First-principles data

aqueous-phase hydrolysis of the Si-O linkage by H3O⁺ in the Si(CH3)(OH)2-OSiH3 cluster representing a low-κ organosilicate dielectric, 3 extra explicit H2O, [etchant] = 1 M, associative pathway / ωB97M-V/SMD//B3LYP-D4 (remark: this method missed its lab check; probably too high, as the hydronium must stay beside the bond) / electronic energy of the reactant complex relative to the separated reactants: -38.6 kJ/mol / electronic energy of the first transition state relative to the separated reactants (Si-O forms and 2 H transfers): 22.4 kJ/mol / electronic energy of the intermediate relative to the separated reactants (adduct): 21.0 kJ/mol / electronic energy of the second transition state relative to the separated reactants (Si-O breaks and H transfer): 27.7 kJ/mol / electronic energy of the product complex relative to the separated reactants: -20.6 kJ/mol
heterobilayer of Bi2Se3 stacked on polar α-In2Se3, (1×1)/(1×1) cell, lattice mismatch taken up by the polar layer, its dipole and fourfold-coordinated side facing Bi2Se3 / HSE06 on r²SCAN+rVV10 geometries (remark: not checked against measurements) / valence band maximum relative to the vacuum above (at 0.36 of the way from Γ to M): -5.738 eV / share of the valence band maximum on layer 1 from the bottom: 100 % / share of the valence band maximum on layer 2 from the bottom: 0.00 % / conduction band minimum relative to the vacuum above (at Γ): -4.961 eV / share of the conduction band minimum on layer 1 from the bottom: 5 % / share of the conduction band minimum on layer 2 from the bottom: 95 %
clean Co(0001), reaction Hf(NMe2)4 → Hf(NMe2)3* + NMe2* (Hf(NMe2)4 = tetrakis(dimethylamido)hafnium) at a full inhibitor layer of 3-hexyne (bound by hexyne → C6H9* + ½ H2; 3.4 per nm²), less one molecule per cell,, surface cell area 1.47 nm², p = 10 Pa / transition-state theory on r²SCAN+rVV10 (remark: not checked against measurements; from a constrained structure, not a true saddle; the product can fall back, so it assumes a further step that takes 1 s; with estimated vibrations) / log10 of the net rate per site in s⁻¹, ignoring competing reactions (150 °C): -25.4 / log10 of the net rate per site in s⁻¹, ignoring competing reactions (250 °C): -24.1 / log10 of the net rate per site in s⁻¹, ignoring competing reactions (350 °C): -23.2
3C-SiC, Pb replacing Si, neutral charge state / HSE (remark: from a small supercell, whose images affect the defect strongly) / distance from Pb to C (the 4 nearest C): 2.13 Å / stretching force constant between Pb and C (the 4 nearest C): 12.5 eV/Å²
clean W(110), surface W atom (bonded to 10 W, and to Mo and Cl of the adsorbate; 0.1 Å below the adsorbate-free surface's top heavy atom) beside the adsorbed product of the step MoO2Cl2 → MoOCl2* + O*, adsorbate coverage of 0.88 per nm² / r²SCAN on r²SCAN+rVV10 geometries (remark: the product may have lower forms) / Bader charge of W (ground state): 0.11 e / Bader charge of W (with the core hole, counting its charge): -0.49 e
(Be, Hf)-codoped w-AlN with Be on 4.17% and Hf on 4.17% of cation sites, cell and ions relaxed to zero stress, single Al44Be2Hf2N48 SQS cell / r²SCAN+rVV10 / effective coordination number of N: 4.0 / mean bond length of N: 1.892 Å
dissociation of adsorbed C2H2 into adsorbed CHC and H on CH3C-precovered Rh(111) (4.0 CH3C per nm²), supercell area of 1.01 nm² / rev-vdW-DF2 (remark: this method missed its lab check on clean surfaces' barriers; any barrier to entering the layer is left out) / energy of the transition state relative to the gas-phase reactant: -1.72 eV
gas-phase silylation reaction MoO2Cl2 + Si2H6 → MoO2(SiH3)Cl + SiH3Cl / ωB97X-D3(BJ) (remark: a species has a lower, rearranged form) / reaction entropy at 298 K and 1 bar: 14.4 J/(mol K) / zero-point contribution to the reaction enthalpy: 0.9 kJ/mol
gaseous MgCl(OiPr) / PBE0-D3(BJ) / Mg-Cl distance (centre to ligand): 2.176 Å / Mg-O distance (centre to ligand): 1.752 Å / intrinsic atomic orbital charge on the central Mg: 1.68 e / Bader charge on the central Mg: 1.73 e
GaN, defect pair of P replacing N and interstitial N, charge -1, atom: N with 1 P at 1.69 Å and 3 Ga at 1.83 to 2.08 Å, part of the defect / PBEsol ΔSCF on r²SCAN geometries (remark: such values missed their lab check) / core-level N 1s binding-energy shift (relative to the perfect crystal): -1.57 eV
single Sr atom on freestanding pristine monolayer 1H-MoS2 / r²SCAN+rVV10 (remark: this method missed its lab check) / binding energy (at its deepest site, against the free atom, positive if bound): 1.73 eV / energy relative to the free atom (at the transition state for passing through): 6.13 eV / energy relative to bulk Sr (at its deepest site): 0.25 eV / energy relative to bulk Sr (at the transition state for passing through): 8.10 eV
homogeneous gas reaction in which SiHCl3 and Zn(C2H5)2 swap ligands to yield SiCl3CH2CH3 and ZnH(C2H5) / PBE0-D3(BJ) on a saddle from the learned potential OrbMol-v2 (remark: not checked against measurements; DFT didn't confirm this saddle) / transition-state electronic energy relative to the separated reactants (singlet path): 260.1 kJ/mol
the gas-phase reaction ZrEt4 + HF → ZrEt3F + C2H6 / ωB97M(2)//PBE0-D3(BJ) (remark: not checked against measurements) / reaction enthalpy at 298 K: -251.9 kJ/mol
gas-phase reaction Hf(SiCl3)Cl3 → HfCl3 + SiCl3 / ωB97M(2)//PBE0-D3(BJ) (remark: not checked against measurements) / bond dissociation enthalpy at 298 K: 266.7 kJ/mol
gaseous GeH3Me, name: methylgermane / ωB97X-D3(BJ) / Ge-H distance (center to ligand): 1.537 Å / Ge-C distance: 1.952 Å / C-Ge-H angle: 110 degrees / H-Ge-H angle: 109 degrees
single V atom on freestanding pristine monolayer 1H-WSe2, at the energy maximum along the penetration reaction coordinate / r²SCAN+rVV10 (remark: the top is a crossing of two electronic states) / distance from the sheet's mid-plane: 1.94 Å / Bader charge of V: 1.00 e / shortest V-Se distance: 2.29 Å / shortest V-W distance: 2.34 Å / deformation energy of the sheet: 4.41 eV
gaseous MeNH2, name: methylamine / B2GP-PLYP-D3(BJ)//ωB97X-D3(BJ) / vertical ionization energy: 9.65 eV / adiabatic ionization energy: 8.90 eV
aminated monoclinic HfO2(001), with 3.8 bridging NH2 and 3.8 bridging OH per nm², surface N atom (bonded to 2 H and 2 Hf; level with the surface's top heavy atom; one of 4 alike) / PBEsol ΔSCF on r²SCAN+rVV10 geometries (remark: its lab check passed, but had no case like this; the surface is metastable, as it has a lower form) / core-level N 1s binding energy (from the vacuum level, calibrated to one measured line): 402.22 eV
germanium (space group Fd-3m) substitutionally doped with aluminum to 8.1×10²⁰ atoms/cm³ (1.85 atomic percent), neutral dopants on a regular lattice, r2SCAN cell of the dopant-free crystal, SOC off, L valley used for the CBM / LAK on r²SCAN geometries (remark: not checked against measurements) / Fermi level below the valence band edge: 0.347 eV / Fermi level below the conduction band edge: 1.080 eV
TiCl4 adsorbed on Ru(0001), with a quarter layer of O in hcp hollows (2×2), coverage 0.99 per nm², intact / vdW-DF2 (remark: not checked against measurements; partly dissociated, with a bond stretched by over 18%; at best metastable, as a reacted form is lower in r2SCAN+rVV10; a bond of the surface opens) / adsorption energy (negative if bound): -1.59 eV
gaseous bis(1-dimethylamino-2-methyl-2-propoxo)tin (Sn(dmamp)2), C atom (bonded to 3 H and C; one of 4 alike), isolated molecular species / r²SCAN ΔSCF on r²SCAN+rVV10 geometries / core-level C 1s binding energy (from the vacuum level, calibrated to one measured line): 289.72 eV / core-level C 1s binding-energy shift (relative to C bonded to 4 H in gaseous CH4): -1.12 eV / initial-state part of the C 1s shift (relative to C bonded to 4 H in gaseous CH4): -0.17 eV / final-state (screening) part of the C 1s shift (relative to C bonded to 4 H in gaseous CH4): -0.95 eV
clean (0001) surface of ruthenium in comparison with amorphous HfO2 bearing 6.7 OH per square nanometer, initial uptake of HfCl4 after the inhibitor pentanenitrile (100 Pa; a layer with a one-molecule gap in each cell wherever it stays), partial pressure of the precursor: 10 Pa / transition-state theory on r²SCAN+rVV10 (no better than guessing on published processes) (remark: this method missed its lab check on sticking probabilities; first steps on ideal surfaces, not a film's selectivity; one patch of a glass that a learned potential made; this approach missed its lab check on selectivity; uptake on HfO2 may be too high; uptake on Ru(0001) may be too high) / log10 of the uptake rate on Ru(0001) over that on HfO2 (150 °C): 0.0 / log10 of the uptake rate on Ru(0001) over that on HfO2 (250 °C): 0.0 / log10 of the uptake rate on Ru(0001) over that on HfO2 (350 °C): 0.0
aqueous cleavage of the Zn-O bond of Zn(OH)(H2O)2-OZn(OH)(H2O)2 (a cluster model of an oxide of In, Ga, Zn or Sn, such as IGZO or ITO) by HF2⁻ with NH4⁺, microsolvated by 3 additional H2O, c(preassociated etchant) = 1 mol/L, entering ligand first adds to the metal center / ωB97M-V/SMD//B3LYP-D4 (remark: this method missed its lab check; the change with temperature is unreliable; the metal has fewer neighbors than in many solids, so may react far more easily than its film; the metal may hold too few waters; ωB97M-V's barriers on metals are below measured ones; forms with a further bridge, which can be much lower, were left out) / Gibbs energy barrier at 80 °C (largest rise from the reactants or any minimum reached first, even off the path): 38.6 kJ/mol / log10 of the Eyring rate per bond in s⁻¹ (80 °C, 1 mol/L of preassociated etchant): 7.2
CuAl2 (I4/mcm), interstitial C, most stable site, C next to 4 Al / r²SCAN / vibrational energy ħω of C in the fixed host (lowest of three modes): 61 meV / vibrational energy ħω of C in the fixed host (middle of three modes): 61 meV / vibrational energy ħω of C in the fixed host (highest of three modes): 87 meV